Within Boltzmann equation in r2SCAN+U, Mg2VO3 in #164 (remark: without scattering by spins) is found to have a ratio of maximum to minimum directional lattice thermal conductivity at room temperature from the Boltzmann transport equation with r2SCAN+U of 1.38, a lowest directional κL at room temperature (r2SCAN+U, phonon BTE) of 22.47 W/mK, a κl,avg (300 K, phonon BTE, r2SCAN+U) of 28.18 W/mK and a κl,avg at room temperature and grain size d = 20 nm from r²SCAN+U of 11.8 W/mK.
MgVO2 in I41/amd was studied in Boltzmann equation in r2SCAN+U (remark: without scattering by spins), where its ratio of maximum to minimum directional lattice thermal conductivity at room temperature from the Boltzmann transport equation with r2SCAN+U equals 1.04, its lowest directional κL at room temperature (r2SCAN+U, phonon BTE) equals 32.64 W/mK and its average lattice thermal conductivity at room temperature (r2SCAN+U) equals 33.4 W/mK.
Mg15NiO16 in #123 was studied in Boltzmann equation in r2SCAN+U (remark: without scattering by spins), where its ratio of maximum to minimum directional lattice thermal conductivity at room temperature from the Boltzmann transport equation with r2SCAN+U equals 1.09, its lowest directional κL at room temperature (r2SCAN+U, phonon BTE) equals 36.39 W/mK and its average lattice thermal conductivity at room temperature (r2SCAN+U) equals 37.5 W/mK.
BiNiO4 in #109 was studied in Boltzmann equation in r2SCAN+U (remark: without scattering by spins), where its ratio of maximum to minimum directional lattice thermal conductivity at room temperature from the Boltzmann transport equation with r2SCAN+U equals 1.56, its lowest directional κL at room temperature (r2SCAN+U, phonon BTE) equals 6.53 W/mK, its κl,avg (300 K, phonon BTE, r2SCAN+U) equals 7.74 W/mK and its κl,avg at room temperature and grain size d = 50 nm from r²SCAN+U equals 4.3 W/mK.